Computed values

AuSbSe2 in No. 12
functional: GGA-PBE
calculated band gap: 0.00 eV